First-principles data

We ran r²SCAN on ZrBi₃N (P2/m, no. 10) and found that its formation energy from the elements is -0.7 eV per atom.
When Co3NiSi8 (Pm-3m) is calculated with r²SCAN, the formation energy from the elements is -0.4 eV per atom.
When CaHf6TiCo6PtSb7As (R3m) is calculated with HSE, the aa component of the lattice thermal conductivity tensor at 300 K (phonon Boltzmann equation, DFT-HSE06) is 8.75 W m-1 K-1, the κ_lat along the b axis at 300 K from the phonon Boltzmann equation in HSE06 is 8.75 W m-1 K-1, the BTE-predicted c-direction phonon thermal conductivity κ_ph at 300 K in HSE06 is 2.19 W m-1 K-1, the phonon mean-free-path at a normalised accumulated thermal conductivity of 0.5 at 300 K (Peierls–Boltzmann equation, HSE06) is 48.4 nm, the mean phonon thermal conductivity κ_ph at 300 K for isotopically pure material (Boltzmann transport, HSE06) is 6.61 W m-1 K-1 and the 4ph share of the total scattering rate of heat-carrying phonons at 300 K (HSE06 phonon BTE) is 2.5 %.
When ErNbRu2 (Fm-3m) is calculated with r²SCAN (remark: 4f levels left out), the calculated E_gap is 0.0 eV.